Simulation summary

At the PBEsol level, OPRhY [P4/nmm, tetragonal] shows a density of states N(E) averaged over approximately EF ± 0.2 eV of 0.475 states/eV per atom, a Hill shear modulus of 52.53 GPa, a VRH Young's modulus of 137.5 GPa, an elastic tensor component C11 of 231.6 GPa, an elastic tensor component C12 of 94.72 GPa and an elastic tensor component C13 of 79.41 GPa. According to r2SCAN, La₆Ru₂Zn [C2/m, monoclinic] has a density of states N(E) averaged over approximately EF ± 0.2 eV of 0.952 states/eV per atom. At the r2SCAN-L level, BaGa₂Pt [R3̄m, rhombohedral] shows a density of states N(E) averaged over approximately EF ± 0.2 eV of 0.813 states/eV per atom and a ⟨vF⟩ of 4.392 10⁵ m/s. According to r2SCAN+SOC, TiPt7 [I4/mmm] has a density of states N(E) averaged over approximately EF ± 0.2 eV of 0.821 states/eV per atom.